DFT results

GFN1-xTB (tight binding) predicts that In4NP2As [P3m1] has a C44 of 7.09 GPa, a ν_VRH of 0.386, an estimated Vickers hardness (empirical correlation) of 2.239 GPa, a speed of sound (longitudinal, polycrystalline) of 3.932 km/s, an isotropic aggregate VS of 1.693 km/s and a Debye characteristic temperature from elastic data of 196.2 K.
DFT-PBEsol predicts that scandium zirconium phosphide (Sc8ZrP6) [R-3] (at 1.5 GPa) has a density of states N(E) averaged over approximately EF ± 0.4 eV of 0.469 states/eV per atom.
HSE06+D3 gives C10H10Cl2CdN6O2 [P-1] an average volume per atom of 10.9 Å³ per atom.
revTPSS predicts that h-TiAl2 (+6.75% shear strain between [001] and [010]) has a reflectivity at 589 nm of 56.29 %, a real refractive index (589 nm) of 3.149, an optical extinction coefficient at a wavelength of 589 nm of 3.406, a real refractive index (193 nm) of 1.244 and an optical extinction coefficient at a wavelength of 193 nm of 3.108.
DFT-r2SCAN gives V2Cr3 [I4/mmm] (-3% biaxial strain in the (001) plane) a strain along the (001) plane normal of 2.253 %.
DFT (LDA) predicts that Sb2Te3 [I41md] (remark: doubtful: it includes the strain energy of another functional's geometry) has an E_form of 0.13 eV per atom. In the lab, Sb2Te3 (rhombohedral, R-3m) shows a formation enthalpy of -56.5 kJ/mol (298 K).
DFT-PBEsol gives magnesium lanthanum germanide (Mg3La4Ge) [P4/mmm] a density of states N(E) averaged over approximately EF ± 0.2 eV of 0.946 states/eV per atom.
DFT-PBEsol predicts that Ag3GeS4 [Pmn21] (+2% uniaxial strain along [001], other dimensions held) has a reflectivity at 589 nm of 19.71 %, a real refractive index (589 nm) of 2.534, an optical extinction coefficient at a wavelength of 589 nm of 0.367, a real refractive index (193 nm) of 2.191 and an optical extinction coefficient at a wavelength of 193 nm of 1.585.
DFT-PBEsol gives SrPdCuAsSb [P4/nmm] a K0 of 85 GPa.
PET-OMat-S (machine-learned potential) predicts that Sc4RhCo2Ag intermetallic [R-3m] has an isotropic shear modulus μ (Hill approximation) of 38.50 GPa, an E_VRH of 102.9 GPa, a C11 of 156.0 GPa, a C12 of 83.58 GPa, a C13 of 75.19 GPa and a C33 of 163.1 GPa.
rVV10 predicts that 1T-NbS2 (at 1 GPa) has a density of states N(E) averaged over approximately EF ± 0.2 eV of 0.636 states/eV per atom and an average Fermi velocity of 4.227 10⁵ m/s.
MS-B86bl predicts that lead zinc sulfide (Pb3ZnS4) [P4/mmm] (on the lattice of Pb3CdS4) has a theoretical energy gap of 0.61 eV.